Computed values

Compound & Space group & Case & Theory & Remark & Highest zone-center phonon [cm-1] \\
\hline
nickeline (nickel arsenide) & P6_3/mmc, #194 & at 5 GPa & PET-MAD-S 1.6 (machine-learned potential) & without LO-TO splitting & 317 \\
B2 YZn & Pm-3m & - & optB88-vdW & without LO-TO splitting & 139 \\
Mo3Ti & Cmmm, #65 & - & r2SCAN meta-GGA & without LO-TO splitting & 256 \\
AlN2Y & P3m1, #156 & at 6 GPa & GGA-PBEsol & without LO-TO splitting & 738 \\